Simulation summary

When an unsupported (111) nanosheet comprising 5 cationic layers of orthorhombic Pca21-ZrO2 (polar c axis, +3% in-plane biaxial strain, 1 OH⁻ on the P+ face and 1 H⁺ on the P− face per 49 Å²) is calculated with r²SCAN+rVV10 (remark: not checked against measurements), the ⟨q_Bader⟩ of cations in cation layer 1 (numbered from the surface that P points to) is 2.65 e, the ⟨q_Bader⟩ of cations in cation layer 2 (numbered from the surface that P points to) is 2.68 e, the ⟨q_Bader⟩ of cations in cation layer 3 (numbered from the surface that P points to) is 2.68 e, the ⟨q_Bader⟩ of cations in cation layer 4 (numbered from the surface that P points to) is 2.68 e and the ⟨q_Bader⟩ of cations in cation layer 5 (numbered from the surface that P points to) is 2.65 e.

When a vacuum-separated Hf0.5Zr0.5O2 (111) slab containing 5 cation layers and constructed from the monoclinic structure (space group P21/c) (Hf and Zr ordered on alternate planes, 4 peroxide-forming O added to each side of the 49 Å² slab cell) is calculated with r²SCAN+rVV10 (remark: not checked against measurements), the layer-averaged cation Bader charge (cation layer 1, numbered from the side with the higher vacuum level) is 2.64 e, the layer-averaged cation Bader charge (cation layer 2, numbered from the side with the higher vacuum level) is 2.66 e, the layer-averaged cation Bader charge (cation layer 3, numbered from the side with the higher vacuum level) is 2.67 e, the layer-averaged cation Bader charge (cation layer 4, numbered from the side with the higher vacuum level) is 2.66 e and the layer-averaged cation Bader charge (cation layer 5, numbered from the side with the higher vacuum level) is 2.64 e.

We ran r²SCAN+rVV10 on a free-standing (010) film of 6 cation layers cut from antipolar orthorhombic (Pbca) HfO2 (indexed on a 10.0 × 5.2 × 5.0 Å cell, in-plane lattice relaxed, with areas as cut, bare) (remark: not checked against measurements) and found that its average Bader charge on the cations of cation plane 1, counting inwards from the surface (mean of the two sides) is 2.58 e, its average Bader charge on the cations of cation plane 2, counting inwards from the surface (mean of the two sides) is 2.66 e and its average Bader charge on the cations of cation plane 3, counting inwards from the surface (mean of the two sides) is 2.67 e.